Within r2SCAN, CaPtBi [P63mc] is found to have a total DOS at the Fermi energy calculated with SOC of 0.71 per eV per atom.
Within r2SCAN, Sc<sub>4</sub>Rh<sub>2</sub>Pt [R-3m] is found to have a total DOS at the Fermi energy calculated with SOC of 0.54 per eV per atom and a cohesive energy E<sub>c</sub> including the spin-orbit interaction of 5.51 eV atom⁻¹.
Ta<sub>3</sub>As [C2/c] was studied in r2SCAN, where its total DOS at the Fermi energy calculated with SOC equals 0.46 per eV per atom.
Sc8Ru2Pt [Imm2] was studied in r2SCAN, where its total DOS at the Fermi energy calculated with SOC equals 0.97 per eV per atom and its cohesive energy E<sub>c</sub> including the spin-orbit interaction equals 5.03 eV atom⁻¹.
Within r2SCAN, Sc<sub>2</sub>Pt<sub>3</sub>In<sub>2</sub> [C2/m] is found to have a total DOS at the Fermi energy calculated with SOC of 0.50 per eV per atom.
Within r2SCAN, CaIrGe<sub>2</sub>Si [I4mm] is found to have a total DOS at the Fermi energy calculated with SOC of 0.34 per eV per atom.
Rb<sub>2</sub>ZnSb<sub>2</sub> [C2/m] was studied in r2SCAN+rVV10, where its total DOS at the Fermi energy calculated with SOC equals 0.05 per eV per atom.
Hf<sub>3</sub>CoC [Cmcm] was studied in r2SCAN, where its total DOS at the Fermi energy calculated with SOC equals 0.53 per eV per atom and its cohesive energy E<sub>c</sub> including the spin-orbit interaction equals 6.63 eV atom⁻¹.